galena (lead monosulfide) in Fm-3m, no. 225, point defect Fᵢ / HSE06 hybrid DFT / nearest-neighbor F-Pb distance (charge state -1): 2.49 Å